Calculated properties

RPBE//rev-vdW-DF2 gives AlCl3 adsorbed on Al/Sc-terminated Al3Sc(111) precovered with 8.6 Cl per nm² (1.16 nm² cell) (remark: the same calculation in rev-vdW-DF2 missed its lab check on clean surfaces; an adsorbed state may be short-lived) an adsorption energy (negative if bound) of 0.19 eV. PW6B95-D3(BJ)//ωB97X-D3(BJ) gives the reactant complex of the gas-phase oxidative addition Ru(dmbd)(CO)2 + HF → RuH(dmbd)F(CO)2 (singlet; dmbd: 2,3-dimethylbutadiene) (remark: not checked against measurements) an enthalpy at 298 K relative to the separated reactants of -22.4 kJ/mol. rev-vdW-DF2 gives AlCl2I/Ni2Al3(10-11) (Al-terminated) (remark: this method missed its lab check on binding energies) a harmonic free energy of adsorption at 10 Pa (200 °C) of -1.39 eV, a harmonic free energy of adsorption at 10 Pa (300 °C) of -1.13 eV and a harmonic free energy of adsorption at 10 Pa (400 °C) of -0.87 eV. r²SCAN on HSE06 geometries gives a boron antisite on the nitrogen site adjacent to aluminum incorporated on the boron sublattice (BN–AlB) in hexagonal BN (at the measured lattice, charge -1, spin 1/2, about Cs symmetry) a net spin on all the Al atoms of 0.12 electrons, a net spin on all the B atoms of 0.67 electrons and a net spin on all the N atoms of 0.20 electrons. rev-vdW-DF2 gives the band of the Si-O stretch of OH bonded to Si (mixed with the bend of OH bonded to Si; motion of the slab's own bonds; the highest in wavenumber of 3 such; one mode per cell) at the reacting site before the step O-H* + O-SiMe2(NMe2)* → (O)2SiMe2* + HNMe2 (earlier: SiMe2(NMe2)2 binds at O-H and loses NMe2 as HNMe2) on amorphous SiO2 with 4.1 OH per nm² (1.5 nm² cell) (remark: not checked against measurements; one small patch, and a learned potential made the glass) an infrared intensity (per cell, field normal to the surface) of 0.4 km/mol. harmonic transition-state theory on r²SCAN+rVV10//rev-vdW-DF2 predicts that the elementary step RuH2(PF3)4* → RuH(PF3)4* + H* on RuAl(100) (Al termination) with C2H5 pre-adsorbed at 4.3 per nm² (1.61 nm² cell) (remark: the same calculation in rev-vdW-DF2 missed its lab check on clean surfaces' barriers; the program warned about an electronic state; may be too fast, as any rise to the separated fragments isn't counted) has a log10 of the reaction probability per collision from the gas (300 °C, if the layer doesn't block it) of -10.9. DD-PBE0 on HSE06 geometries predicts that silicon incorporated on the hafnium sublattice adjacent to carbon incorporated on the oxygen sublattice (SiHf–CO) in monoclinic HfO2 (charge -1, spin 1/2, on the O site with 4 Hf at a mean 2.20 Å, about C1 symmetry) (remark: this charge is never the stable one) has a net spin on all the C atoms of 0.71 electrons, a net spin on all the Hf atoms of 0.10 electrons, a net spin on all the O atoms of 0.18 electrons and a net spin on all the Si atoms of 0.00 electrons. r²SCAN on r²SCAN+rVV10 geometries gives a free-standing (-111) film of 6 cation layers cut from monoclinic (P21/c) ZrO2 (bare, doped with 1 Be for Zr and 1 O vacancy per 44 Å² cell, dopants in the outermost cation layer) (remark: the same calculation in r2SCAN+rVV10 missed its lab check) a segregation energy from the film's middle (negative if favorable) of -1.972 eV per Be. harmonic transition-state theory on rev-vdW-DF2 predicts that the reaction Me-amd* → CH3CNCH3* + CH3N* on Al/Cu-terminated η2-CuAl(001) (axes b < c < a) (Me-amd: N,N'-dimethylacetamidinate) (remark: this method missed its lab check on barriers; a much lower path may exist) has a log10 of the forward rate constant in s⁻¹ (200 °C) of 0.0, a log10 of the forward rate constant in s⁻¹ (300 °C) of 2.2, a log10 of the forward rate constant in s⁻¹ (400 °C) of 3.8 and a log10 of the backward rate constant in s⁻¹ (300 °C, per site at unit coverages) of 4.5. DFT-LDA predicts that zinc-blende-type AlN alloyed with Sr and Zr at cation fractions of 8.33% and 8.33%, respectively (stress-free, one quasi-random Al40Sr4Zr4N48 cell) (remark: the same calculation in HSE06 missed its lab check) has a theoretical band gap (counting any defect levels) of 1.88 eV. harmonic transition-state theory on rev-vdW-DF2 predicts that the dissociation of SiIN(C(CH3)(NCH3))(CH3)* into SiN(C(CH3)(NCH3))(CH3)* and I* on Co/Si-terminated CoSi2(110) (remark: this method missed its lab check on barriers; the barrier may be too low, as DFT didn't follow the whole path) has a log10 of the forward rate constant in s⁻¹ (200 °C) of 9.3, a log10 of the forward rate constant in s⁻¹ (300 °C) of 9.8, a log10 of the forward rate constant in s⁻¹ (400 °C) of 10.2 and a log10 of the backward rate constant in s⁻¹ (300 °C, per site at unit coverages) of 2.5. HISS predicts that sodium incorporated on the aluminum sublattice (NaAl) in corundum (Al2O3) (net spin 1 μB at charge -1 and 0 μB at charge -2) has a mass-weighted displacement ΔQ between the charge states (-1/-2) of 1.51 amu^½ Å and a largest displacement of an atom between the charge states (-1/-2) of 0.15 Å. PBEsol ΔSCF on r²SCAN+rVV10 geometries predicts that a C atom (in C5H5Mg; bonded to H, 2 C and Mg; one of 5 alike) of reacted MgCp2 (split into C5H5Mg (on Ir) and C5H5 (on Ir)) on bare Ir(111) surface (coverage 0.98 per nm²) (remark: its lab check passed, but had no case like this; other products may be lower; a charge-transfer final state, so the main line may lie higher) has a core-level C 1s binding energy (from the Fermi level, calibrated to one measured line) of 284.12 eV. r2SCAN meta-GGA predicts that beryllium in an interstitial position adjacent to boron incorporated on the gallium sublattice (Be_i–B_Ga) in GaN (charge +2, Cs symmetry, local vibrational mode: the 12th highest of 13, shared by the defect's Be and B, in a phonon gap) has a share of the mode's kinetic energy (on an N 1.46 Å from the defect's B) of 0.03, a share of the mode's kinetic energy (on a nearby Ga) of 0.02 and an angle of the motion from the c axis (for the defect's Be) of 89 degrees. LAK on r²SCAN geometries predicts that an O atom (bonded to 1 Ga and 3 Zn; 3.37 Å from the defect) at interstitial H (charge -1; as a hydroxyl; nearest metals Zn at 2.4 Å, Ga at 2.4 Å, Zn at 2.5 Å, Zn at 2.6 Å and Ga at 2.6 Å) in amorphous In-Ga-Zn-O (In:Ga:Zn = 1:3:6) (remark: such values missed their lab check; a learned potential made the glass; metals trap two of the electrons, and in HSE06 such forms are almost never as stable as charge +1; includes a lasting rearrangement of the glass) has a quadrupole coupling C_Q of ¹⁷O of 2.64 MHz. HSE06 hybrid DFT predicts that V_N near the Al2O3/Al0.25Ga0.75N(0001) interface (1.5 Å into the Al0.25Ga0.75N from interface 1, the Ga face, (0001), of Al0.25Ga0.75N against Al2O3) (remark: one site in one model; a metastable level; the defect moves or rebonds away from this site; a lower state of another sort isn't counted; this method missed its lab check) has a transition level above valence band of Al0.25Ga0.75N (+3/+2) of 1.67 eV. rev-vdW-DF2 predicts that an isolated Au atom on Cl–Si(111) with one Cl bonded to every outermost Si atom (remark: the same calculation in r2SCAN+rVV10 missed its lab check on barriers; the adatom is metastable, as it's lower once it enters or rearranges the surface) has a hopping diffusion barrier in the easiest direction of 0.238 eV. rev-vdW-DF2//r²SCAN+rVV10 gives WCl5 on the pristine bixbyite In2O3 (111) surface (coverage 0.56 per nm², intact) (remark: not checked against measurements; the gap nearly closes, so it's sensitive to the cell and method; at best metastable, as a reacted form is lower in r2SCAN+rVV10) an adsorption energy (negative if bound) of -2.71 eV. DFT (PBEsol) gives the band of the O-H stretch of weakly hydrogen-bonded OH bonded to Ga (one mode per cell) at the reacting site before the step O-H* + WF6 → O-WF5* + HF on amorphous InGaZnO4 slab bearing 6.9 OH per square nanometer of surface (1.2 nm² cell) (remark: one small patch, and a learned potential made the glass) a mean length of the stretching bonds of 0.985 Å. r2SCAN meta-GGA gives an O atom (bonded to 3 Ga at 1.85 to 1.97 Å) in amorphous gallium-zinc oxide (5:1 Ga:Zn) (defect-free, quenched sample 3) (remark: such values missed their lab check; a learned potential made the glass) a quadrupole coupling C_Q of ¹⁷O of 3.47 MHz and a field-gradient asymmetry η of 0.53. PBEsol ΔSCF on r²SCAN+rVV10 geometries predicts that a C atom (in C2HF3O2; bonded to 2 O and C, and to N of the surface) of reacted CF3COOH (inserted into a surface Si-N bond) on amorphous Si2N2O surface with NH2, OH and NH densities of 1.7, 3.4 and 3.4 nm⁻², respectively (coverage 0.85 per nm²) (remark: not checked against measurements; one small patch, and a learned potential made the glass; the surface is metastable, as it has a lower form; other products may be lower) has a core-level C 1s binding-energy shift (relative to C bonded to 2 O and C in gaseous CF3COOH) of -1.61 eV. HSE06 hybrid DFT gives rhenium incorporated on the silicon sublattice (ReSi) in 4H-SiC (4H polytype, charge +1, spin 1, on the quasi-cubic site of Si, about C3v symmetry, nucleus: C with 4 Si at 1.87 to 1.90 Å, 4.75 Å from the atom with the most spin, mean of 6 alike) a principal ¹³C hyperfine value (smallest in size) of 1.20 MHz, a principal ¹³C hyperfine value (middle in size) of 1.21 MHz, a principal ¹³C hyperfine value (largest in size) of 1.90 MHz and a core-polarization part of the isotropic ¹³C hyperfine coupling of -0.01 MHz. r2SCAN meta-GGA gives the complex of an interstitial O atom and a substitutional S_Mo defect in Mo (Im-3m, #229) (108-site supercell, 2.39 Å apart, sharing no host neighbours, O beside 5 Mo) a displacement of S off the lattice site of 1.00 Å. LAK on r²SCAN geometries gives an O atom (bonded to 1 In and 2 Ga; 3.05 Å from the defect) at interstitial H (charge +1; as a hydroxyl; nearest metals Ga at 2.3 Å, Ga at 2.5 Å, In at 2.5 Å, Ga at 2.6 Å and Ga at 3.0 Å) in amorphous In-Ga oxide (In:Ga = 1:5) (remark: such values missed their lab check; a learned potential made the glass) a quadrupole coupling C_Q of ¹⁷O of 3.73 MHz.